PBE gives intermetallic Co4Ni3Cu (Pmmm) (at p = 4 GPa) a total magnetic moment per atom of 1.10 μ_B/atom.
PBE+D3(BJ) predicts that Hg5S3Se2 (R3m) (remark: doubtful: it includes the strain energy of another functional's geometry) has a formation energy from the elements of -0.16 eV per atom.
r²SCAN predicts that a sheet of Sn3Se4S2 (+2% uniaxial strain in its plane, at right angles to a shortest lattice vector) has a calculated band gap of 1.24 eV.
PBEsol predicts that CdHgZnTe3 (cadmium mercury zinc telluride) (Imm2) has a mean atomic volume of 32.2 Å³/atom.
LDA predicts that 3C-SiC (F-43m) (-1.5% uniaxial strain along [110]) has a calculated band gap of 1.17 eV. Experiment gives unstrained SiC (3C, F-43m) a band gap of 2.36 eV (300 K).
revTPSS gives zirconium tin carbide MAX phase a density of states within about 0.2 eV of the Fermi energy of 0.398 states/eV per atom.
PBE predicts that a two-dimensional structure of tantalum(IV) telluride (TaTe2) has a density of states within about 0.2 eV of the Fermi energy of 0.730 states/eV per atom.
MACE-MPA-0 (machine-learned potential) predicts that intermetallic W2CoAl5 (P4/mmm) (uniaxial [100] strain of +1%) has a mean atomic volume of 14.2 Å³/atom.